Simulation summary

clean InAs(110), etch step PF3(g) → F (on 1 In) + PF2 (on 1 As) (PF3 breaking its P-F bond), 1.57 nm² cell
functional: r2SCAN+rVV10
remark: the saddle may be that of another motion
fluorine–phosphorus separation in the transition state for the bond that breaks: 2.56 angstrom